Computed values

Task: estimate the MACE-MPA-0 (machine-learned potential) result for monoclinic RuAl7 in P2/m.
Answer: formation energy -0.2 eV per atom

Q: What does PBEsol give for Cu2In2SeSTe2 in C2?
A: The formation energy is -0.3 eV per atom.

Task: estimate the r2SCAN+SOC result for Zr4PdAu in I422.
Answer: formation energy -0.5 eV per atom

Q: What does PBEsol+D3(BJ) give for Rb2AgCuTe2 in P-6m2?
A: The formation energy is -0.5 eV per atom.

Q: What does PET-OMat-S (machine-learned potential) give for tetragonal NiIn2 in I4/mcm?
A: The formation energy is -0.1 eV per atom.

Task: estimate the HSE06 result for rhombohedral Rb4HgP2 in R-3m.
Answer: formation energy -0.4 eV per atom

Q: What does PBEsol give for orthorhombic ScInGaAl in Pmmm?
A: The formation energy is -0.4 eV per atom.

Task: estimate the r2SCAN+SOC result for tetragonal Ag2Cu2TiTe4 in I-42m.
Answer: formation energy -0.3 eV per atom

Task: estimate the LDA result for BaPdF6 in Fm-3m (remark: doubtful: it includes the strain energy of another functional's geometry).
Answer: formation energy -2.4 eV per atom

Task: estimate the WC result for TaPt in R-3m (remark: doubtful: it includes the strain energy of another functional's geometry).
Answer: formation energy -0.4 eV per atom

Task: estimate the LDA result for rhombohedral B7P2Bi3Sb2 in R3m (remark: doubtful: it includes the strain energy of another functional's geometry).
Answer: formation energy 0.5 eV per atom

Q: What does PET-OMat-S (machine-learned potential) give for Mg2SiGeP4 in I-4?
A: The formation energy is -0.4 eV per atom.